Computed values

We ran r2SCAN+rVV10//rev-vdW-DF2 on the CH3CH(CH3)CH2CH(CH3)CH3 adsorbate on Ru(10-11) (remark: the same calculation in rev-vdW-DF2 missed its lab check on binding energies) and found that its Gibbs free energy change on adsorption (harmonic) at 200 °C and 10 Pa is 0.16 eV, its Gibbs free energy change on adsorption (harmonic) at 300 °C and 10 Pa is 0.42 eV and its Gibbs free energy change on adsorption (harmonic) at 400 °C and 10 Pa is 0.67 eV.
When CH2CHCHCCH2/PtSi(011), Si-terminated, axes b < a < c is calculated with r2SCAN+rVV10//rev-vdW-DF2 (remark: the same calculation in rev-vdW-DF2 missed its lab check on binding energies), the Gibbs free energy change on adsorption (harmonic) at 200 °C and 10 Pa is -1.90 eV, the Gibbs free energy change on adsorption (harmonic) at 300 °C and 10 Pa is -1.61 eV and the Gibbs free energy change on adsorption (harmonic) at 400 °C and 10 Pa is -1.32 eV.